DFT results

NbTiZnIn in P4mm, tetragonal (lattice parameters set to HfTiZnIn values) was studied in r²SCAN, where its ρλ figure of merit for c-axis transport equals 62.24 10⁻¹⁶ Ω m².

Si4C3Ge in P-43m (at 8 GPa) was studied in WC, where its mean density of states in a window of roughly ±0.2 eV centred on E_F equals 0.156 states/eV per atom.

Within HISS+SOC, dolomite-type BaB2SnO6 (under biaxial strain of -1% in the (0001) plane) is found to have a calculated VBM–CBM gap of 6.77 eV.

Within r²SCAN, ScIrSi3 in I4mm, tetragonal is found to have a mean density of states in a window of roughly ±0.2 eV centred on E_F of 0.275 states/eV per atom.

RbPtO6I in P312, trigonal (under biaxial strain of -1.6% in the (11-20) plane) was studied in r²SCAN, where its E(ε) − E(0) equals 2.564 meV per atom and its mean in-plane stress σ_∥ (positive = tensile) equals -1.562 GPa.

Within DD-r2SCANH, SrPb4Se2S3 in Immm is found to have a calculated VBM–CBM gap of 1.54 eV.

Within LDA, Cd3HgZn2Te3Se3 in Cm, monoclinic is found to have a formation energy of -0.42 eV per atom.

Within GGA-PBEsol, Mg3Al2O6 in R3m is found to have a directional harmonic mean hole mass ⟨1/m_h*⟩⁻¹ of 3.014 mₑ, a Voigt–Reuss–Hill shear modulus of 54.27 GPa, an E_VRH of 146.2 GPa, an elastic constant C11 of 237.3 GPa and an elastic constant C12 of 147.6 GPa.

Within HSE, In2BiSb in P4mm, tetragonal is found to have a mean density of states in a window of roughly ±0.4 eV centred on E_F of 0.272 states/eV per atom, a highest phonon frequency at q = 0 for the cell used in the calculation of 144.5 cm^-1 and an energy of mixing ΔE_mix (reference states: InBi and InSb, both in space group P4/nmm) of 2.504 meV per atom.

BaPt3Si2 in P6/mmm, hexagonal was studied in PET-OMat-S (machine-learned potential), where its bulk modulus B equals 119 GPa.

WMoRuNi in Pmm2, orthorhombic was studied in GGA-PBEsol, where its a equals 2.738 Å, its b equals 4.304 Å, its c lattice constant equals 4.652 Å, its ρ equals 13.32 g/cm^3 and its average nearest-neighbor distance equals 2.636 Å.

ordered Si0.5Ge0.375Sn0.125 in Cm, monoclinic (under biaxial strain of -2% in the (001) plane) was studied in r²SCAN, where its min. optical phonon freq. at Γ (imag. as negative) equals 25.99 cm^-1.